When Mg substituting for In (site 1 of 5) in Ba2AgIn7 (C222) (1 in 21) is calculated with HSE06 hybrid DFT, the electronic density of states near the Fermi level (within about 0.4 eV) is 0.340 states/eV per atom.
We ran DFT (PBEsol) on CeCuOTe (100) (P4/nmm) (6.0 Å film) and found that its specific surface energy is 0.72 J/m².
When the point defect Au(Pt) in LuPtAs (P6_3/mmc) (1 in 12) is calculated with r2SCAN meta-GGA (remark: doubtful: the k-mesh, or the interpolation on it, may be too coarse), the energy of substitution is 0.93 eV.
We ran DFT (PBEsol) on the (101) surface of Al4Si (I4/m) (13.5 Å film) and found that its specific surface energy is 1.10 J/m².
When the (10-11) surface of Co3Ni2 (R-3m) (6.3 Å film) is calculated with DFT-LDA, the work function φ is 4.75 eV.
When the point defect S(O) in CaBiO2I (Cmcm) (1 in 12) is calculated with TPSSh, the calculated width of the largest electronic gap close to EF is 3.472 eV and the calculated E_gap (HOMO-LUMO) is 3.472 eV.
We ran HSE06 hybrid DFT on Pb substituting for In (site 2 of 6) in In6Al2P7Sb (R3m) (1 in 18) and found that its energy of substitution is 1.92 eV.
When KScSeTe (R3m) is calculated with DFT (PBEsol), the calculated E_gap is 0.71 eV.
We ran DFT (PBEsol) on Pd9Te16N2 (C2/m) (close pair) and found that its electronic density of states near the Fermi level (within about 0.4 eV) is 0.495 states/eV per atom and its energy of the pair relative to the two isolated defects is -0.472 eV.
We ran AK13 on the neutral point defect S(i) in MgZn2S3 (I-4m2) (30-atom cell) and found that its calculated width of the largest electronic gap close to EF is 3.589 eV and its calculated E_gap (HOMO-LUMO) is 3.589 eV.
We ran r2SCAN+rVV10 on GeSi5 (001) (P2/c) (12.3 Å film, hydrogen-capped) (remark: doubtful: the cells may differ in a second way, such as a distortion that only some of them made, so their differences needn't come from the stated change) and found that its electron affinity χ is 3.82 eV.
When a freestanding sheet of ordered Sn0.5Ge0.5Te (Pmc2_1) (2 layers) is calculated with DFT-LDA (remark: doubtful: the cells may differ in a second way, such as a distortion that only some of them made, so their differences needn't come from the stated change), the calculated minimum direct energy gap is 0.652 eV.
We ran HSE06 hybrid DFT on NaLuO2 (11-20) (R-3m) (9.9 Å film) and found that its specific surface energy is 1.58 J/m².
We ran r2SCAN meta-GGA on TiNiAl2 (001) (Cmcm) (15.6 Å film) and found that its specific surface energy is 2.33 J/m².
When Sn3Sb2Se6 (P-31m) is calculated with DFT (PBEsol), the average volume per atom is 27.9 Å^3/atom.
When a (10-10) slab of beta1-potassium hexafluorouranate(IV) (22.7 Å film) is calculated with HISS, the IP is 6.16 eV.